First-principles data

We ran DFT (r2SCAN) on BaZn(CO3)2 [R-3] and found that its formation energy is -1.99 eV per atom.
When Bi2(SO4)3 [R-3] is calculated with DFT (r2SCAN), the formation energy is -1.44 eV per atom. In the lab, Bi2(SO4)3 (phase not stated) shows a formation enthalpy of -2544.3 kJ/mol (298 K).